PBEsol predicts that the band of the Al-N stretch of NH2 bonded to Al (one mode per cell) at the reacting site after the step N-H* + SiMe3(NMe2) → N-SiMe3* + HNMe2 on AlN(10-10) fully covered with Al–NH2 and N–H groups (one adsorbate per top-layer Al or N) (0.9 nm² per periodic cell) (remark: the product may have lower forms) has an avg. bond length (stretching bonds) of 1.840 Å. PBEsol on rescaled r2SCAN geometries gives a free-standing 1.28 nm thick (100) film of NiSi (space group Pnma) (20 atomic layers, both faces Si-terminated and cut 0.87 Å above the next Ni layer, with 5.4 H atoms/nm² adsorbed in an ordered layer on the top face, 300 K, current along [001]) (remark: not checked against measurements) a width-normalised ballistic conductance for a chemical potential shift of -0.2 eV of 5.56 G₀/nm, a width-normalised ballistic conductance for a chemical potential shift of -0.1 eV of 5.61 G₀/nm, a width-normalised ballistic conductance for a chemical potential shift of +0.1 eV of 5.27 G₀/nm and a width-normalised ballistic conductance for a chemical potential shift of +0.2 eV of 6.63 G₀/nm. r2SCAN+rVV10 predicts that the band of the bend of OH bonded to Si (mixed with the Si-O stretch of OH bonded to Si; motion of the slab's own bonds; 3 modes per cell) at the reacting site after the step Ga-O-H* + HfCl4 → Ga-O-HfCl3* + HCl (earlier: GaMe3 binds at O-H and loses Me as CH4, then H2O replaces the grafted group's Me with OH, releasing CH4 (twice)) on α-cristobalite SiO2(101) slab bearing 4.9 single silanols (≡Si-OH) per square nanometer of surface (1.6 nm² per periodic cell) (remark: the product may have lower forms) has a contribution of the assigned motion to the band of 56 %. r2SCAN+rVV10 predicts that the reaction O-H* + TiCl4 → O-TiCl3* + HCl (first ligand exchange) on hydroxylated rutile SnO2(110), with 4.7 terminal OH and 4.7 bridging OH per nm² (1.29 nm² cell) (remark: sensitive to the slab's thickness) has a ΔE_ZPE of adsorption, prior to reaction of 0.02 eV and a zero-point vibrational contribution to the energy of reaction, from isolated reactants to isolated products of -0.13 eV. r²SCAN predicts that cobalt incorporated on the titanium sublattice in rutile (TiO2) (spin-polarized, total moment 2 μB at charge state +1 and 1 μB at charge state 0) (remark: one charge is never the lowest (negative U); the same atoms are lower as another defect; one charge would lose its carrier to a band; depends on the cell's size; such values missed their lab check) has an effective mode energy in charge state +1, one-dimensional +1/0 configuration coordinate of 23 meV, a Franck–Condon relaxation energy in charge state 0 after a vertical transition from charge state +1 of 0.62 eV, a dimensionless Huang–Rhys coupling constant S for the defect relaxing in charge state 0 from its charge +1 geometry of 19, an effective mode energy in charge state 0, one-dimensional +1/0 configuration coordinate of 22 meV and a 0 K emission peak width (FWHM) for capture of a CBM electron by the +1 charge state of 0.42 eV. PBEsol gives the band of the Zn-O stretch of O bonded to Mo and Zn (mixed with the Zn-O stretch of O bonded to Mo and three Zn; one mode per cell) at the reacting site after the step MoO2Cl2 → MoO2Cl* + Cl* on bare wurtzite ZnO(10-10) (1.3 nm² cell) (remark: such values missed their lab check in r2SCAN+rVV10; the product may have lower forms) an ω_harm of 446 cm⁻¹. HSE06 gives indium incorporated on the lanthanum sublattice in A-type La2O3 (remark: r2SCAN misplaces the host's 4f levels; the carriers may be the host's own; a charge may not be stable; the host's gap may be too narrow) a (+2/0) transition level above the valence band of 1.20 eV and a (+2/0) transition level below the conduction band of 4.03 eV. r²SCAN predicts that indium incorporated on the hafnium sublattice in ferroelectric orthorhombic HfO2 (spin-polarized, total moment 1 μB at charge state -2 and 0 μB at charge state -3) (remark: one charge is never the lowest (negative U); the same atoms are lower as another defect; this method missed its lab check) has a (-2/-3) triple acceptor level above the valence band of 4.51 eV and a (-2/-3) triple acceptor level below the conduction band of 0.43 eV. LAK on r2SCAN geometries gives an O atom (of a hydroxyl; neighbours Zn at 2.01 Å (which has 5 O), Zn at 2.15 Å (5 O), In at 2.19 Å (6 O); H at 0.965 Å; 0.96 Å from the defect) at interstitial H (charge -1; as a hydroxyl; nearest metals Zn at 2.4 Å, In at 2.5 Å, Zn at 2.8 Å, Zn at 2.8 Å and Zn at 2.9 Å) in a-InZnO (In:Zn = 2:1) (remark: such values missed their lab check; a learned potential made the glass; it may ionize in a larger cell; metals trap two of the electrons, and in HSE06 such forms are almost never as stable as charge +1; includes a lasting rearrangement of the glass) a nuclear quadrupole coupling constant C_Q of ¹⁷O of -7.92 MHz and an electric-field-gradient (EFG) asymmetry η of 0.40. HSE06 gives Ir on Bi's site in Aurivillius-phase SrBi2Ta2O9 (space group Cmc21) a closest iridium–oxygen distance, charge state +6 of 1.67 Å, a Δr(Ir) from the lattice site, q = +6 of 1.28 Å, a closest iridium–oxygen distance, charge state +4 of 1.66 Å, a Δr(Ir) from the lattice site, q = +4 of 0.58 Å, a closest iridium–oxygen distance, charge state +3 of 1.69 Å and a Δr(Ir) from the lattice site, q = +3 of 0.64 Å. optB88-vdW//rev-vdW-DF2 gives Mo(PF3)6(gas) + Si2Cl6(gas) + 3 H2(gas) → MoSi2(solid) + 6 PF3(gas) + 6 HCl(gas) (remark: this method missed its lab check, putting depositions too far uphill) a Gibbs reaction energy at 200 °C, all gases at 1 bar each of 0.83 eV, a Gibbs reaction energy at 300 °C, all gases at 1 bar each of -0.29 eV and a Gibbs reaction energy at 400 °C, all gases at 1 bar each of -1.40 eV. rev-vdW-DF2//r2SCAN+rVV10 predicts that the etch step *OH + *OH → *O + H2O(g) (H2O forming from OH and a neighbouring OH; once the site has reacted with 2 HF) on clean (001) facet of m-WO3 (1.08 nm² slab cell) (remark: not checked against measurements; a better way to the gas may need less) has an E_des of the gaseous product of 2.05 eV. LDA predicts that NaCl-type GaN with 4.17% Zn and 4.17% Ge substitution on the cation sublattice (fully relaxed Ga44Zn2Ge2N48 supercell, one special quasi-random structure) (remark: not checked against measurements) has an a-axis lattice constant of 4.185 Å. r²SCAN gives an O atom (bonded to 2 Ga and 2 Zn; 3.26 Å from the defect) at interstitial H (charge -1; as a hydroxyl; nearest metals Ga at 2.4 Å, Ga at 2.6 Å, Zn at 2.6 Å, Zn at 2.8 Å and Zn at 3.0 Å) in a-GaZnO (Ga:Zn = 1:2) (remark: such values missed their lab check; a learned potential made the glass; metals trap two of the electrons, and in HSE06 such forms are almost never as stable as charge +1; the sign means little, as η is near 1) a nuclear quadrupole coupling constant C_Q of ¹⁷O of -1.44 MHz and an electric-field-gradient (EFG) asymmetry η of 0.97. RPBE//rev-vdW-DF2 predicts that the reaction Ru(CH2CHCHCH2)(PhEt)* → Ru(PhEt)* + CH2CHCHCH2* on Ru(10-11) (PhEt: ethylbenzene) has a transition-state energy relative to the gas-phase reactant of -1.84 eV. rev-vdW-DF2//r2SCAN+rVV10 predicts that the reaction NH3(g) → N(surface) + 3/2 H2(g) on initially bare Ir(100), after adsorbing 0.9 N per nm² (1.18 nm² cell) (remark: r2SCAN+rVV10 missed its lab check) has a mean differential reaction energy over the range from zero to this coverage of 0.64 eV.